Computed values

Task: estimate the r²SCAN result for antiperovskite Na$_{3}$OCl (210) (terminated by half a plane of NaCl, with Na$_{2}$O beneath).
Answer: outer atoms move out from slab middle (Na) -0.23 Å and outer atoms move out from slab middle (Cl) -0.28 Å

Task: estimate the r²SCAN result for the (310) surface of Li3PO4 (space group Pnma) (ending in 2 Li (out of Li6P2O4) over O, O, Li4P2O4 (out of Li6P2O4) and O).
Answer: outer atoms move out from slab middle (Li) -0.11 Å